Computed values

[PBEsol] Zn substituting for Cu at the Σ5 (210)[001] symmetric tilt grain boundary in fcc Cu, one Zn atom per 0.14 nm² of boundary, pulled along its normal at 0 K with the lateral lattice held, 30-site bicrystal 3.6 Å across at its narrowest with boundaries 12 Å apart (remark: not checked against measurements): change in ideal tensile strength relative to the clean grain boundary = -11.1 %